Calculated properties

rev-vdW-DF2 predicts that the surface reaction RuO$_{4}$* → RuO$_{3}$* + O* on CsCl-type RuSi (110), Ru/Si-terminated, carrying 12.3 O per nm² beforehand (simulation cell of 0.97 nm² in the surface plane) (remark: this method missed its lab check on clean surfaces' barriers; the layer has a lower arrangement that the search missed; the barrier may be too high, as the path starts above the reactants' lowest state; the surface itself rearranges; the layer rearranges into a higher form than its reference, and a lower one may exist; the search may have missed a lower arrangement of the layer; may include a further rebuilding of the surface; any barrier to entering the layer is left out; an earlier saddle may be higher) has an E$_{TS}$ − E(gas-phase reactant) of -3.54 eV.